Calculated properties

Calculations on Ta2W2Mo3 (C2/m) (-2.4% biaxial strain in the (001) plane) with GGA-PBEsol yield a mean atomic volume of 15.7 Å³ per atom.